Ta2Mo3S10, neutral S-on-Mo antisite (site 3 of 3) in a sheet, 30-atom cell / HSE06 / computed widest gap near the Fermi level 0.795 eV / computed gap between filled and empty levels 0.000 eV
orthorhombic Cu2HgSiSe4 (Pmn21), Mo_Cu, 1-in-8 replacement / r²SCAN / lattice constant a 8.149 Å / lattice constant b 6.830 Å / lattice constant c 6.612 Å / mean distance from the doped site to its 4 nearest neighbours 2.449 Å / change in volume per atom 2.095 %
Cu2TeCl6, Cu_Te^{0} in a sheet, 36-site supercell / PBEsol / net spin moment of the cell 1 μB / largest spin moment on one atom 0.392 μB
Cs2PdH2 (Pnnm), (001) surface, 10.8 Å film / r²SCAN / computed smallest direct gap 2.033 eV
Rb2KPdF6 (I4/m), neutral Rb vacancy, 30-atom cell / optB88-vdW / density of states within about 0.4 eV of the Fermi level 0.374 states/eV per atom
CaMgAu2, (10-10) thin film, ca. 9 Å thick, in the ordered crystal's own setting, outermost Au sites occupied by Cu / PBEsol / mean distance to the nearest neighbour 2.712 Å / height between the outermost atoms 7.836 Å / distance from a replaced site to the nearest atom of the rest of the film 2.525 Å
B-type scandium oxide (C2/m), vanadium on the Sc site (site 3 of 3), 1-in-12 replacement / WC (remark: doubtful: it includes the strain energy of another functional's geometry) / substitution energy 3.6 eV
rhombohedral CsEuS2(11-20) slab (R-3m), 4.1-Å-thick slab / PBEsol+SOC / net moment 1.5 μB/atom
tetragonal Mg3HfPd4(110) slab (P4/mmm), 6.9-Å-thick slab / PBEsol / work function 4.2 eV
orthorhombic BaO3(010) slab (Aea2), 3.6-Å-thick slab / PET-OMat-S (machine-learned potential) / surface energy 0.4 J/m2
monoclinic potassium niobate (Pm), La_K, 1-in-6 replacement / r2SCAN+D3(BJ)-ATM (remark: doubtful) / substitution energy -3.3 eV
trigonal KCdBiCl6 (P312) / HSE12s (remark: doubtful) / hole mass (harmonic mean over directions) 5.362 m_e
trigonal Mg3IrZn8 (P3m1), V_Zn^{0} (site 3 of 4), 36-atom cell, chemical potentials of the pure elements / PBEsol / defect formation energy 0.4 eV
tetragonal Nb4FeP (P4/mcc), Ta_Nb, 1-in-16 replacement / HSE06 / density of states within about 0.4 eV of the Fermi level 0.628 states/eV per atom
Sn2SiGe2 (Cm) / HSE06 / density of states within about 0.4 eV of the Fermi level 0.025 states/eV per atom
tetragonal AuSnSb2(110) slab (I-42d), 9.0-Å-thick slab / TASK (remark: doubtful: the gap is so narrow that the bands may be crossed or inverted) / computed band gap 0.1 eV